First-principles data

Q: What does PBE give for trigonal W2MoCrN4 in P3m1, trigonal (remark: doubtful)?
A: The formation energy per atom is -0.3 eV/atom.

Task: estimate the PBE+D4 result for tetragonal MgHgS2 in P-4m2, tetragonal.
Answer: formation energy per atom -0.9 eV/atom

Task: estimate the PET-OMAD-S (machine-learned potential) result for monoclinic SiMo4Ge7 in Pm, monoclinic.
Answer: formation energy per atom -0.3 eV/atom

Task: estimate the TPSS result for Mo6IrPt in Pm-3 (remark: doubtful: it includes the strain energy of another functional's geometry).
Answer: formation energy per atom -0.1 eV/atom

Q: What does PBE+U give for hexagonal CsBe3NiF9 in P-6c2, hexagonal?
A: The formation energy per atom is -3.3 eV/atom.

Task: estimate the r2SCAN result for trigonal In3As2Sb in P3m1, trigonal.
Answer: formation energy per atom -0.3 eV/atom

Task: estimate the LDA result for hexagonal Zr3In2Ga3 in P-6m2, hexagonal.
Answer: formation energy per atom -0.3 eV/atom

Q: What does revPBE give for trigonal Mg6S5Te in P3m1, trigonal?
A: The formation energy per atom is -1.3 eV/atom.

Q: What does PBE give for orthorhombic FeCoNi2B4 in Pmm2, orthorhombic?
A: The formation energy per atom is -0.3 eV/atom.

Task: estimate the PBEsol result for monoclinic CuInSe2 in C2/m, monoclinic (remark: doubtful: it includes the strain energy of another functional's geometry).
Answer: formation energy per atom -0.3 eV/atom
Experiment gives CuInSe2 (I-42d) a formation enthalpy of -200 kJ/mol.

Q: What does r2SCAN+rVV10 give for hexagonal GaVS2Se2 in P-6m2, hexagonal (remark: doubtful: it includes the strain energy of another functional's geometry)?
A: The formation energy per atom is -0.5 eV/atom.

Task: estimate the PBEsol result for Cr3TlB4 in Pmmm.
Answer: formation energy per atom -0.2 eV/atom

Q: What does PBE give for cubic Co9Zn7Sb2As6 in Fm-3m, cubic?
A: The formation energy per atom is -0.1 eV/atom.

Task: estimate the PBE result for hexagonal TaWSe4 in P-6m2, hexagonal (remark: doubtful: it includes the strain energy of another functional's geometry).
Answer: formation energy per atom -0.7 eV/atom

Q: What does SevenNet-l3i5+D3(BJ) (machine-learned potential) give for rhombohedral AsAlO3 in R3m, rhombohedral?
A: The formation energy per atom is -2.1 eV/atom.

Q: What does PET-OMAD-S (machine-learned potential) give for rock-salt SnSe in Fm-3m, cubic?
A: The formation energy per atom is -0.4 eV/atom.
When SnSe (SOL-B) is measured, the formation enthalpy is -22.6 kcal/mol (298 K).

Task: estimate the r2SCAN result for cubic AgBaLaTeO6 in F-43m, cubic.
Answer: formation energy per atom -2.0 eV/atom

Task: estimate the PBE result for cubic CuPt7 in Fm-3m, cubic (remark: doubtful: it includes the strain energy of another functional's geometry).
Answer: formation energy per atom -0.1 eV/atom

Q: What does SCAN give for cubic SrCaHf2O6 in Fm-3m, cubic?
A: The formation energy per atom is -3.7 eV/atom.

Task: estimate the PBE result for tetragonal Sr2TiHfO6 in I4/m, tetragonal (remark: doubtful: it includes the strain energy of another functional's geometry).
Answer: formation energy per atom -3.2 eV/atom

Q: What does LDA give for trigonal TlGaSeTe in P-3m1, trigonal?
A: The formation energy per atom is -0.2 eV/atom.

Q: What does PET-OMAD-S+D3(BJ) (machine-learned potential) give for In3Al5N8 in P3m1?
A: The formation energy per atom is -0.9 eV/atom.

Task: estimate the PBE result for TaNbV2O10 in P4 (remark: doubtful: it includes the strain energy of another functional's geometry).
Answer: formation energy per atom -2.6 eV/atom

Q: What does LAK give for cubic Fe3ZnC in Pm-3m, cubic (remark: doubtful: it includes the strain energy of another functional's geometry)?
A: The formation energy per atom is 0.4 eV/atom.